Calculated properties

* YPd15Sn4 (space group P4/mmm), (001) surface: r2SCAN surface energy σ 1.5 J/m²